Simulation summary

ZrNiAuAl in #164 by GGA-PBEsol => elastic stiffness coefficient c33 261.6 GPa, elastic stiffness coefficient c44 66.12 GPa, Poisson's ratio ν_H in the Hill approximation 0.307, longitudinal sound velocity v_l (polycrystalline) 5.105 km/s, isotropic aggregate V_S 2.691 km/s, elastic-constant Debye temperature T_D 353.9 K
ordered Hf0.25Ti0.75ZrO in #156 by GGA-PBEsol => elastic stiffness coefficient c33 315.1 GPa, elastic stiffness coefficient c44 92.28 GPa, Γ-point frequency of the computational cell's topmost phonon branch 440.5 cm⁻¹, alloy formation enthalpy from the P3m1 parent compounds HfZrO and TiZrO 5.988 meV/atom, Poisson's ratio ν_H in the Hill approximation 0.279, longitudinal sound velocity v_l (polycrystalline) 6.442 km/s
Ti4PtZn in #123 by GGA-PBEsol => elastic stiffness coefficient c33 163.1 GPa, elastic stiffness coefficient c44 103.4 GPa, Poisson's ratio ν_H in the Hill approximation 0.306, longitudinal sound velocity v_l (polycrystalline) 5.353 km/s, isotropic aggregate V_S 2.833 km/s, elastic-constant Debye temperature T_D 377.2 K
Co2AuCu3Sn6 in #149 by GGA-PBEsol => elastic stiffness coefficient c33 189.1 GPa, elastic stiffness coefficient c44 62.08 GPa, Poisson's ratio ν_H in the Hill approximation 0.325, longitudinal sound velocity v_l (polycrystalline) 4.230 km/s, isotropic aggregate V_S 2.154 km/s, elastic-constant Debye temperature T_D 272.9 K
HfTi2Ge2 in #127 by GGA-PBEsol => elastic stiffness coefficient c33 206.8 GPa, elastic stiffness coefficient c44 99.86 GPa, Poisson's ratio ν_H in the Hill approximation 0.231, longitudinal sound velocity v_l (polycrystalline) 5.595 km/s, isotropic aggregate V_S 3.309 km/s, elastic-constant Debye temperature T_D 428.8 K
Y4Ir2Pd in #166 by GGA-PBEsol => elastic stiffness coefficient c33 144.5 GPa, elastic stiffness coefficient c44 51.45 GPa, Poisson's ratio ν_H in the Hill approximation 0.329, longitudinal sound velocity v_l (polycrystalline) 4.180 km/s, isotropic aggregate V_S 2.109 km/s, elastic-constant Debye temperature T_D 250.7 K
MgRh4In3 in #139 by HSE => elastic stiffness coefficient c33 261.1 GPa, elastic stiffness coefficient c44 95.36 GPa, Poisson's ratio ν_H in the Hill approximation 0.276
Sr2MgAu in #123 by GGA-PBEsol => elastic stiffness coefficient c33 32.85 GPa, elastic stiffness coefficient c44 20.02 GPa, Poisson's ratio ν_H in the Hill approximation 0.268, longitudinal sound velocity v_l (polycrystalline) 3.049 km/s, isotropic aggregate V_S 1.717 km/s, elastic-constant Debye temperature T_D 181.8 K
Pt2Ni12Si7 in #174 by GGA-PBEsol => elastic stiffness coefficient c33 219.9 GPa, elastic stiffness coefficient c44 91.99 GPa, Poisson's ratio ν_H in the Hill approximation 0.359
Cr8N in #136 by GGA-PBEsol => elastic stiffness coefficient c33 492.1 GPa, elastic stiffness coefficient c44 112.4 GPa, Poisson's ratio ν_H in the Hill approximation 0.313, longitudinal sound velocity v_l (polycrystalline) 7.722 km/s, isotropic aggregate V_S 4.026 km/s, elastic-constant Debye temperature T_D 609.6 K
LaYMg6 in #123 by r²SCAN => elastic stiffness coefficient c33 60.20 GPa, elastic stiffness coefficient c44 40.98 GPa, Poisson's ratio ν_H in the Hill approximation 0.211, longitudinal sound velocity v_l (polycrystalline) 5.054 km/s, isotropic aggregate V_S 3.058 km/s, elastic-constant Debye temperature T_D 342.2 K
Cs2HfCl5I in I4mm by r²SCAN => elastic stiffness coefficient c33 15.23 GPa, elastic stiffness coefficient c44 7.65 GPa, Poisson's ratio ν_H in the Hill approximation 0.264, longitudinal sound velocity v_l (polycrystalline) 2.213 km/s, isotropic aggregate V_S 1.252 km/s, elastic-constant Debye temperature T_D 127.0 K
YRh2Sn in #194 by GGA-PBEsol => elastic stiffness coefficient c33 162.8 GPa, elastic stiffness coefficient c44 40.15 GPa, Poisson's ratio ν_H in the Hill approximation 0.350, longitudinal sound velocity v_l (polycrystalline) 4.586 km/s, isotropic aggregate V_S 2.200 km/s, elastic-constant Debye temperature T_D 276.6 K
ScTi2PtN in I4/mcm by GGA-PBEsol => elastic stiffness coefficient c33 306.6 GPa, elastic stiffness coefficient c44 89.96 GPa, Poisson's ratio ν_H in the Hill approximation 0.284, longitudinal sound velocity v_l (polycrystalline) 6.228 km/s, isotropic aggregate V_S 3.423 km/s, elastic-constant Debye temperature T_D 469.8 K
Sc3Au2Cu in #123 by GGA-PBEsol => elastic stiffness coefficient c33 150.6 GPa, elastic stiffness coefficient c44 56.18 GPa, Poisson's ratio ν_H in the Hill approximation 0.333, longitudinal sound velocity v_l (polycrystalline) 4.275 km/s, isotropic aggregate V_S 2.138 km/s, elastic-constant Debye temperature T_D 271.8 K
Ir8Pd in #139 by GGA-PBEsol => elastic stiffness coefficient c33 594.8 GPa, elastic stiffness coefficient c44 241.1 GPa, Poisson's ratio ν_H in the Hill approximation 0.261, longitudinal sound velocity v_l (polycrystalline) 5.463 km/s, isotropic aggregate V_S 3.109 km/s, elastic-constant Debye temperature T_D 425.6 K